Calculated properties

Formula & Symmetry & Case & Theory & Result & expt. \\
\hline
AlYLa$_2$O$_6$ & P3m1, trigonal & - & MACE-MPA-0 (machine-learned potential) & V/N 14.2 Å³ per atom & - \\
Cu$_2$CaP$_2$ & I4/mmm, tetragonal & keeping the CaPd$_2$P$_2$ lattice & r2SCAN & DOS near E$_F$ (about ±0.2 eV) 0.215 states/eV per atom & - \\
Zn$_2$TeS & P4/mmm, tetragonal & - & LDA & calculated band-gap energy 0.00 eV & ZnS0.5Te0.5 (alloy): band gap = 2.36 eV \\
NiMo$_3$C$_3$ & Cmcm, orthorhombic & - & PBE & cell length a 2.881 Å; b 9.747 Å; lattice constant c 10.41 Å & - \\
VSSe & - & sheet, both in-plane lattice constants changed by -0.5% & PBE & lowest optical phonon frequency at Γ (imaginary shown as negative) 153.4 1/cm & - \\
2H-PbI$_2$ & - & (0001) in-plane biaxial strain of -2.4% & HSE06@PBE & calculated band-gap energy 2.82 eV & unstrained PbI2 (P-3m1): band gap = 2.6 eV (300 K) \\
AlGaP$_2$ & Cm, monoclinic & -1.5% [010] uniaxial strain & SevenNet-0 (machine-learned potential) & total energy per atom referenced to zero strain 1.180 meV/atom; uniaxial stress (tension positive) -1.211 GPa & - \\
Ca3Li3SbPAs & P-6 & - & LDA & direction-averaged hole mass m$_h$ (harmonic mean) 0.238 mₑ & - \\
Ga$_2$AlN$_3$ & Imm2, orthorhombic & - & MACE-MPA-0+D3(BJ) (machine-learned potential) & bulk modulus B 171 GPa & - \\
ScInN2 & C2/m & - & PET-MAD-S 1.6 (machine-learned potential) & bulk modulus B 193 GPa & - \\
GeSiN$_2$O & Cm, monoclinic & +2.4% strain along [001], no Poisson relaxation & PBEsol & total energy per atom referenced to zero strain 6.067 meV/atom; uniaxial stress (tension positive) 6.574 GPa & - \\
TiHf$_2$ZrS$_8$ & C222, orthorhombic & - & TPSS & calculated E$_g$ (direct) 0.214 eV & - \\